Simulation summary

TASK gives a sheet of CuAsSe$_{2}$ in Pnma (N = 2 layers) an electron affinity of 4.22 eV.